{"compound": "a-InGaZnO4 (6.9 OH/nm²)", "system": "Cl atom (in Cl2HOSi; bonded to Si; one of 2 alike) of the adsorbed product of the step O-SiCl3* + H2O → O-SiCl2(OH)* + HCl (earlier: SiCl4 binds at O-H and loses Cl as HCl), at a coverage of 0.86/nm²", "method": "r²SCAN+rVV10", "remark": "one small patch, and a learned potential made the glass; the surface is metastable, as it has a lower form; the product may have lower forms", "bond distance R(Cl–Si) [angstrom]": 2.04, "vertical distance above the highest heavy atom of the adsorbate-free surface [angstrom]": 1.7}
{"compound": "bare Cu(100) slab", "system": "Cl atom (in ClH2Si; bonded to Si) of the adsorbed product of the step SiH2Cl2 → SiH2Cl* + Cl*, at a coverage of 0.99/nm²", "method": "r²SCAN+rVV10", "remark": "the product may have lower forms", "bond distance R(Cl–Si) [angstrom]": 2.07, "vertical distance above the highest heavy atom of the adsorbate-free surface [angstrom]": 3.5}
{"compound": "(0001) face of AlN with three quarters of its outermost aluminum atoms bound to OH and the remainder to H2O", "system": "Cl atom (bonded to Si; accepting 2 H bonds from O; one of 2 alike) of intact adsorbed SiH2Cl2, at a coverage of 1.00/nm²", "method": "r²SCAN+rVV10", "remark": "the slab has an unscreened polarization field; the surface is metastable, as it has a lower form; at best metastable, as a reacted form is lower; a bond of the surface opens", "bond distance R(Cl–Si) [angstrom]": 2.28, "minimum H···A hydrogen-bond distance with this atom as acceptor A and O as donor [angstrom]": 2.13, "vertical distance above the highest heavy atom of the adsorbate-free surface [angstrom]": 2.4}
{"compound": "0.25 ML O(hcp)/Ru(0001)-(2×2)", "system": "Cl atom (bonded to Si, and to Ru of the surface) of intact adsorbed SiMeCl3, at a coverage of 0.99/nm²", "method": "r²SCAN+rVV10", "remark": "at best metastable, as a reacted form is lower", "bond distance R(Cl–Si) [angstrom]": 2.10, "chlorine–ruthenium bond distance to the surface [angstrom]": 2.60, "vertical distance above the highest heavy atom of the adsorbate-free surface [angstrom]": 1.4}
{"compound": "distorted cubic TaN(100) without adsorbates", "system": "Cl atom (bonded to Si, and to Ta of the surface; one of 3 alike) of intact adsorbed SiCl4, at a coverage of 0.65/nm²", "method": "r²SCAN+rVV10", "remark": "the thin slab distorts; the surface is metastable, as it has a lower form; partly dissociated, with a bond stretched by over 18%; at best metastable, as a reacted form is lower", "bond distance R(Cl–Si) [angstrom]": 2.40, "chlorine–tantalum bond distance to the surface [angstrom]": 2.53, "vertical distance above the highest heavy atom of the adsorbate-free surface [angstrom]": 1.9}